Computed values

According to DFT-PBE, lithium hydride (001) (Fm-3m) (10.1 Å thin film) has a specific surface energy of 0.32 J/m2.

At the PET-OMAD-S (machine-learned potential) level, calcium diazenide (100) (I4/mmm) (9.0 Å thin film) shows a specific surface energy of 0.63 J/m2.

At the DFT-PBE level, ZrTi4N5 (001) (I4/m) (4.3 Å thin film) shows a specific surface energy of 1.26 J/m2.

According to DFT-PBEsol, SrCu2Ge2 (100) (I4/mmm) (4.2 Å thin film) has a specific surface energy of 1.06 J/m2.